DFT results

crystal; theory; defect formation energy relative to the atom in c-Si [eV]
Be diffusion in a-SiO2 via O–Ge–O (Ge at the Si⁴⁺ position, model E, around site 125, ∠Si–O–Si = 153° and 152°); HSE06; -3.20